Computed values

compound & space group & theory & result \\
\hline
Na2LaSbS4 & P2/m & r²SCAN & mean distance from S to its 6 nearest neighbours 2.895 Å \\
Pb4SeS2 & C2/m & GGA-PBEsol & mean distance from S to its 6 nearest neighbours 2.931 Å; mean distance from Se to its 6 nearest neighbours 3.003 Å \\
Ca5MgTe5S & Cm & r²SCAN & mean distance from S to its 6 nearest neighbours 2.937 Å; mean distance from Te to its 6 nearest neighbours 3.153 Å \\
Pb6Sn2Te5S3 & Cm & r²SCAN & mean distance from S to its 6 nearest neighbours 3.147 Å; mean distance from Te to its 6 nearest neighbours 3.229 Å \\
Pb4Cd2TeSSe4 & C2 & HSE06 & mean distance from S to its 6 nearest neighbours 2.947 Å; mean distance from Te to its 6 nearest neighbours 3.144 Å \\